Simulation summary

CaIn2I4 [C2/m]
functional: GGA-PBEsol
cell volume per atom: 39 Å³/atom

Co5Zn3 [Cmmm]
functional: MACE-MPA-0 (machine-learned potential)
ΔE_f: 0.1 eV/atom